DFT results

Q: What does r²SCAN give for a neutral missing P atom in cristobalite-like BPO4 (48-site supercell) (remark: doubtful: the run may have ended in a false, metastable or unconverged electronic or spin state)?
A: The M_tot per cell is 1 μB and the largest atomic spin magnetic moment is 0.141 μB.

Task: estimate the GGA-PBE result for Lu on the Ba site in orthorhombic KBa2AsBr2 (Amm2) (1/8 substitution) (remark: doubtful: the moment doesn't fit the electron count, so bands are partly filled on this k-mesh).
Answer: M_tot per cell 0.667 μB and largest atomic spin magnetic moment 0.106 μB

Task: estimate the SCC-DFTB+LJ (tight binding) result for a neutral C vacancy (site 1 of 2) in graphite (C) (P63/mmc) (48-atom cell) (remark: doubtful: the moment doesn't fit the electron count, so bands are partly filled on this k-mesh).
Answer: M_tot per cell 2.123 μB and largest atomic spin magnetic moment 0.514 μB

Task: estimate the PBEsol+D3(BJ) result for a neutral missing Sr atom in NaCl-type SrTe (32-site supercell) (remark: doubtful).
Answer: M_tot per cell 0.202 μB and largest atomic spin magnetic moment 0.025 μB

Q: What does PBE+D3(BJ) give for Sb on the S site (site 2 of 3) in monoclinic Cd5ZnS5Se (P2) (1/10 substitution) (remark: doubtful)?
A: The M_tot per cell is 0.333 μB and the largest atomic spin magnetic moment is 0.203 μB.

Q: What does LDA give for Ti substituting for Sb (site 2 of 3) in a sheet of ScSb3Se2Te4 (1 in 6)?
A: The M_tot per cell is 0.922 μB and the largest atomic spin magnetic moment is 0.582 μB.

Task: estimate the r²SCAN result for a neutral missing Zr atom in cubic Zr3SiO8 (P-43m) (48-site supercell).
Answer: M_tot per cell 4.001 μB and largest atomic spin magnetic moment 0.657 μB

Task: estimate the SCAN result for B on the C site in orthorhombic LiC (lithium carbide) (Immm) (1/16 substitution).
Answer: M_tot per cell 1 μB and largest atomic spin magnetic moment 0.145 μB

Task: estimate the GGA-PBEsol result for Mn on the Li site in orthorhombic LiHS (Pmc21) (dopant: Mn, 25%).
Answer: M_tot per cell 4 μB and largest atomic spin magnetic moment 3.463 μB

Q: What does PBE+D3(BJ) give for C substituting for N (site 2 of 2) in beta-Ge3N4 (P63/m) (1 in 16)?
A: The M_tot per cell is 1 μB and the largest atomic spin magnetic moment is 0.878 μB.

Task: estimate the WC result for Bi on the Sn site (site 1 of 3) in trigonal SnSiC2 (P3m1) (1/9 substitution) (remark: doubtful).
Answer: M_tot per cell 0.057 μB and largest atomic spin magnetic moment 0.017 μB

Task: estimate the GGA-PBE result for Ca substituting for La in LaLuO2S (P3m1) (under +1.5% of biaxial strain in the (0001) plane (on the ordered crystal's own axes), 1 in 7).
Answer: M_tot per cell 1 μB and largest atomic spin magnetic moment 0.164 μB

Q: What does GGA-PBE give for vanadium on the Hf site in tetragonal SrPbHf2O6 (strontium lead hafnium oxide) (I-42m) (1/8 substitution)?
A: The M_tot per cell is 1 μB and the largest atomic spin magnetic moment is 1.060 μB.

Q: What does r²SCAN give for a neutral La vacancy in NaLaZr2O6 (Imm2) (40-atom cell)?
A: The M_tot per cell is 3 μB and the largest atomic spin magnetic moment is 0.283 μB.

Q: What does GGA-PBEsol give for Ga on the Ge site (site 2 of 2) in tetragonal HfZrGe2O8 (I-4) (1/4 substitution)?
A: The M_tot per cell is 1 μB and the largest atomic spin magnetic moment is 0.095 μB.

Q: What does LDA give for a neutral missing Sr atom in cubic SrF2 (24-site supercell)?
A: The M_tot per cell is 2 μB and the largest atomic spin magnetic moment is 0.143 μB.

Q: What does GGA-PBE give for a neutral missing Sb atom (site 2 of 3) in trigonal Al6PAs2Sb3 (P3m1) (48-site supercell) (remark: doubtful: the moment doesn't fit the electron count, so bands are partly filled on this k-mesh)?
A: The M_tot per cell is 0.776 μB and the largest atomic spin magnetic moment is 0.041 μB.

Q: What does r²SCAN give for Sn on the vanadium site (site 2 of 2) in a sheet of V2MoO8 (vanadium molybdenum oxide) (1/6 substitution)?
A: The M_tot per cell is 1 μB and the largest atomic spin magnetic moment is 0.836 μB.

Task: estimate the LDA (VWN) result for a neutral missing Zn atom in rhombohedral MgZnO2 (magnesium zinc oxide) (R-3m) (28-site supercell) (remark: doubtful: the moment doesn't fit the electron count, so bands are partly filled on this k-mesh).
Answer: M_tot per cell 1.81 μB and largest atomic spin magnetic moment 0.123 μB

Q: What does r²SCAN+D3(BJ) give for P on the Ge site in 3C-GeC (1/16 substitution) (remark: doubtful)?
A: The M_tot per cell is 0.248 μB and the largest atomic spin magnetic moment is 0.007 μB.

Task: estimate the GGA-PBEsol result for a neutral missing Ag atom in scheelite-type AgReO4 (48-site supercell).
Answer: M_tot per cell 1.002 μB and largest atomic spin magnetic moment 0.108 μB

Task: estimate the GGA-PBE result for a neutral B-on-S antisite (site 1 of 4) in BaB2S4 (Cc) (28-atom cell).
Answer: M_tot per cell 1 μB and largest atomic spin magnetic moment 0.105 μB

Q: What does GGA-PBE give for a neutral interstitial H atom in rhombohedral MnNiTi2O6 (manganese nickel titanium oxide) (R3) (40-site supercell)?
A: The M_tot per cell is 13 μB and the largest atomic spin magnetic moment is 3.778 μB.

Task: estimate the r²SCAN result for a neutral Ga vacancy (6-fold site) in Mg2Ga3AlO8 (Imm2) (28-atom cell).
Answer: M_tot per cell 3 μB and largest atomic spin magnetic moment 0.341 μB

Q: What does GGA-PBE give for Sn substituting for Ti in a sheet of TiCl3 (25% Sn)?
A: The M_tot per cell is 2 μB and the largest atomic spin magnetic moment is 0.694 μB.

Task: estimate the GGA-PBE result for a neutral Al interstitial in LiAlW2O8 (P2) (24-atom cell).
Answer: M_tot per cell 0.999 μB and largest atomic spin magnetic moment 0.215 μB

Task: estimate the GGA-PBE result for N substituting for O in anatase TiO2 (I41/amd) (1 in 20).
Answer: M_tot per cell 1 μB and largest atomic spin magnetic moment 0.475 μB

Q: What does PBEsol+U give for Mo substituting for V in orthorhombic CrVO4 (Cmcm) (16.7% Mo)?
A: The M_tot per cell is 19 μB and the largest atomic spin magnetic moment is 3.032 μB.

Q: What does r²SCAN+rVV10 give for In on the Ni site in cubic NiZrF6 (nickel zirconium fluoride) (Fm-3m) (1/4 substitution) (remark: doubtful: the moment doesn't fit the electron count, so bands are partly filled on this k-mesh)?
A: The M_tot per cell is 5.3 μB and the largest atomic spin magnetic moment is 1.556 μB.

Task: estimate the RPBE result for a nanosheet of BC8 (far configuration) (remark: doubtful).
Answer: M_tot per cell 0.050 μB

Task: estimate the GGA-PBE result for Sb on the Se site in orthorhombic AgTlSe (silver thallium selenide) (Pnma) (1/8 substitution) (remark: doubtful).
Answer: M_tot per cell 0.283 μB and largest atomic spin magnetic moment 0.046 μB

Q: What does rev-vdW-DF2 give for Bi on the Te site (next to 3 W) in trigonal WMoSe2Te2 (P3m1) (1/8 substitution) (remark: doubtful)?
A: The M_tot per cell is 0.482 μB and the largest atomic spin magnetic moment is 0.056 μB.